DFT results

At the r2SCAN ΔSCF on r2SCAN+rVV10 geometries level, a surface O atom (bonded to Hf, and to Si of the adsorbate; 0.8 Å above the adsorbate-free surface's top heavy atom) beside reacted Si2Cl6 (split into Cl4Si2 (on O) and 2 × Cl (on Hf)) on bare monoclinic HfO2(001) (coverage 0.95 per nm²) (remark: its lab check passed, but had no case like this; the surface is metastable, as it has a lower form; other products may be lower) shows an O 1s core-level binding energy (CLBE, from the surface's pre-adsorption vacuum level, aligned to one measured peak) of 536.14 eV, a ΔEB(O 1s) relative to the substrate line of 0.10 eV, an O 1s CLS in the initial-state approximation, relative to the substrate peak of -0.46 eV and a ΔBE_final(O 1s) vs. substrate peak of 0.56 eV.